We ran DFT-HSE06 on the NbAu(100) surface (Cmme) (5.4 Å thick) and found that its density of states within about 0.2 eV of the Fermi level is 0.550 states/eV per atom. We ran DFT-PBEsol on AgCu2Al3In (Amm2) and found that its density of states within about 0.4 eV of the Fermi level is 0.358 states/eV per atom. When substitutional palladium on the nickel site (4-fold site) in Ca2Ni3GaSi4 (C222) (1/9 substitution) is calculated with r2SCAN+rVV10, the density of states within about 0.4 eV of the Fermi level is 0.362 states/eV per atom. We ran DFT-PBEsol on BaCuSn (C2/m) and found that its density of states within about 0.2 eV of the Fermi level is 0.593 states/eV per atom.